LAK on r2SCAN geometries gives a Ga atom (bonded to 5 O at 1.84 to 2.29 Å) (the lower in coupling of 2 such) in amorphous In-Ga-Zn-O (In:Ga:Zn = 2:3:1) (non-defective cell, melt-quench realization 7) (remark: such values missed their lab check; a learned potential made the glass) a ⁷¹Ga NMR quadrupolar coupling parameter C_Q of -27.0 MHz.

r²SCAN gives a Ga atom (bonded to 4 O; 3.83 Å from the defect) at an O vacancy holding one H (charge -1; as H on metal; the missing O was bonded to 1 In and 2 Ga; nearest metals Ga at 1.5 Å, In at 1.6 Å, Ga at 2.3 Å, Ga at 3.3 Å and In at 3.4 Å) in amorphous In-Ga mixed oxide with a molar In-to-Ga ratio of 1:2 (remark: such values missed their lab check; a learned potential made the glass; metals trap two of the electrons, and in HSE06 such forms are almost never as stable as charge +1) a ⁷¹Ga NMR quadrupolar coupling parameter C_Q of 10.4 MHz and a quadrupolar asymmetry parameter ηQ of 0.29.

r²SCAN gives a Ga atom (bonded to 4 O; 1.99 Å from the defect) at an O vacancy (charge +2; the missing O was bonded to 2 In and 1 Ga; nearest metals Ga at 2.0 Å, In at 2.3 Å, In at 2.6 Å, Ga at 2.9 Å and Ga at 3.7 Å) in amorphous In-Ga mixed oxide with a molar In-to-Ga ratio of 2:1 (remark: such values missed their lab check; a learned potential made the glass) a ⁷¹Ga NMR quadrupolar coupling parameter C_Q of -13.5 MHz and a quadrupolar asymmetry parameter ηQ of 0.78.

r²SCAN gives a Ga atom (bonded to 5 O; 3.31 Å from the defect) at an O vacancy holding two H (charge 0; as two H on metals; the missing O was bonded to 1 Ga and 3 Zn; nearest metals Zn at 1.7 Å, Zn at 2.0 Å, Ga at 2.3 Å, Zn at 2.9 Å and Ga at 3.2 Å) in amorphous In-Ga-Zn-O (In:Ga:Zn = 1:3:2) (remark: such values missed their lab check; a learned potential made the glass) a ⁷¹Ga NMR quadrupolar coupling parameter C_Q of -6.7 MHz and a quadrupolar asymmetry parameter ηQ of 0.80.

LAK on r2SCAN geometries predicts that a Ga atom (bonded to 4 O; 3.24 Å from the defect) at an O vacancy (charge 0; the missing O was bonded to 1 Ga and 2 Zn; nearest metals Ga at 1.5 Å, Zn at 1.6 Å, Zn at 2.5 Å, Ga at 3.2 Å and Ga at 3.5 Å) in amorphous Ga-Zn mixed oxide with a molar Ga-to-Zn ratio of 5:1 (remark: such values missed their lab check; a learned potential made the glass; the sign means little, as η is near 1) has a ⁷¹Ga NMR quadrupolar coupling parameter C_Q of -20.1 MHz.

HSE06 on r2SCAN geometries predicts that a Ga atom (bonded to 4 O; 3.73 Å from the defect) at an O vacancy (charge +2; the missing O was bonded to 1 In and 2 Ga; nearest metals Ga at 2.1 Å, Ga at 2.4 Å, In at 2.5 Å, Ga at 3.6 Å and Ga at 3.6 Å) in amorphous In-Ga mixed oxide with a molar In-to-Ga ratio of 1:5 (remark: such values missed their lab check; a learned potential made the glass; includes a lasting rearrangement of the glass) has a ⁷¹Ga NMR quadrupolar coupling parameter C_Q of -11.0 MHz.

r²SCAN predicts that a Ga atom (bonded to 4 O; 3.54 Å from the defect) at an O vacancy holding one H (charge +1; as H on metal; the missing O was bonded to 2 Ga and 2 Zn; nearest metals Ga at 2.2 Å, Zn at 2.4 Å, Ga at 2.4 Å, Zn at 2.6 Å and Ga at 3.5 Å) in amorphous Ga-Zn mixed oxide with a molar Ga-to-Zn ratio of 2:1 (remark: such values missed their lab check; a learned potential made the glass) has a ⁷¹Ga NMR quadrupolar coupling parameter C_Q of -14.0 MHz and a quadrupolar asymmetry parameter ηQ of 0.57.

HSE06 on r2SCAN geometries predicts that a Ga atom (bonded to 4 O; 3.50 Å from the defect) at an O vacancy holding one H (charge -1; as H on metal; the missing O was bonded to 1 In, 1 Ga and 1 Zn; nearest metals In at 1.6 Å, Zn at 1.9 Å, Ga at 2.1 Å, Ga at 3.1 Å and Ga at 3.3 Å) in amorphous In-Ga-Zn oxide (In:Ga:Zn = 1:2:1) (remark: such values missed their lab check; a learned potential made the glass; it may ionize in a larger cell; metals trap two of the electrons, and in HSE06 such forms are almost never as stable as charge +1; includes a lasting rearrangement of the glass; the sign means little, as η is near 1) has a ⁷¹Ga NMR quadrupolar coupling parameter C_Q of 14.2 MHz.

HSE06 on r2SCAN geometries predicts that a Ga atom (bonded to 4 O and 1 H; to 5 O without the defect; 1.89 Å from the defect) at an O vacancy holding one H (charge -1; as H on metal; the missing O was bonded to 3 Ga; nearest metals Ga at 1.9 Å, Ga at 2.0 Å, Ga at 2.2 Å, Ga at 3.0 Å and Ga at 3.2 Å) in amorphous Ga2O3 (remark: such values missed their lab check; a learned potential made the glass; metals trap two of the electrons) has a ⁷¹Ga NMR quadrupolar coupling parameter C_Q of -19.5 MHz.

LAK on r2SCAN geometries predicts that a Ga atom (bonded to 5 O at 1.87 to 1.99 Å) in amorphous In-Ga-Zn oxide (In:Ga:Zn = 3:2:1) (defect-free, quenched sample 8) (remark: such values missed their lab check; a learned potential made the glass) has a ⁷¹Ga NMR quadrupolar coupling parameter C_Q of -14.0 MHz.

LAK on r2SCAN geometries predicts that a Ga atom (with a share of the trapped electrons; neighbours O at 1.89, 1.89 and 1.95 Å; nearest metal In at 2.88 Å; 1.5 Å from the defect) at an O vacancy (charge 0; the missing O was bonded to 3 In and 1 Ga; nearest metals Ga at 1.5 Å, In at 2.2 Å, In at 2.2 Å, In at 2.8 Å and In at 3.6 Å) in amorphous In-Ga-Zn-O (In:Ga:Zn = 10:1:1) (remark: such values missed their lab check; a learned potential made the glass; the structure isn't a minimum in HSE06; includes a lasting rearrangement of the glass; the sign means little, as η is near 1) has a ⁷¹Ga NMR quadrupolar coupling parameter C_Q of -16.7 MHz and a quadrupolar asymmetry parameter ηQ of 0.99.

r²SCAN gives a Ga atom (bonded to 5 O; 2.55 Å from the defect) at interstitial H (charge -1; as a hydroxyl; nearest metals Ga at 2.3 Å, Ga at 2.5 Å, Ga at 2.5 Å, Ga at 2.6 Å and Ga at 2.7 Å) in amorphous In-Ga-Zn-O (In:Ga:Zn = 1:4:1) (remark: such values missed their lab check; a learned potential made the glass; it may ionize in a larger cell; metals trap two of the electrons, and in HSE06 such forms are almost never as stable as charge +1) a ⁷¹Ga NMR quadrupolar coupling parameter C_Q of -10.7 MHz and a quadrupolar asymmetry parameter ηQ of 0.69.